{"formula": "cubic InP", "sg": "F-43m", "case": "O–vacancy defect pair (O_{P}–V_{In}), charge -2, atom: P with 3 In at 2.52 to 2.53 Å, 2.2 Å from the defect", "xc": "HSE06 ΔSCF on r²SCAN geometries", "remark": "such values missed their lab check, which had only other elements; one k-point can split like atoms by about 0.3 eV", "P 2p XPS chemical shift relative to the defect-free host [eV]": -1.06}
{"formula": "wurtzite GaN", "case": "P–N defect pair (P_{N}–Nᵢ), charge -1, atom: P with 1 N at 1.69 Å and 3 Ga at 2.14 to 2.40 Å, part of the defect", "xc": "HSE06 ΔSCF on r²SCAN geometries", "remark": "such values missed their lab check, which had only other elements", "P 2p BE shift referenced to the phosphorus-on-gallium defect with charge +2 [eV]": -6.76}
{"formula": "zinc-blende GaP", "sg": "F-43m", "case": "P on Ga's site, charge +2, atom: P with 4 P at 2.24 Å, part of the defect", "xc": "PBEsol ΔSCF on r²SCAN geometries", "remark": "such values missed their lab check, which had only other elements; less sure, as charge may have moved towards the hole", "P 2p XPS chemical shift relative to the defect-free host [eV]": 3.25}
{"formula": "4H-SiC", "sg": "P6₃mc", "case": "P–N defect pair (P_{Si}–Nᵢ), 4H polytype, charge 0, on the Si site with 4 C at 1.89 to 1.90 Å, atom: P with 1 N at 1.57 Å and 3 C at 1.79 to 1.81 Å, part of the defect", "xc": "HSE06 ΔSCF on r²SCAN geometries", "remark": "such values missed their lab check, which had only other elements", "P 2p BE shift referenced to the phosphorus-on-silicon defect with charge +1 [eV]": -0.84}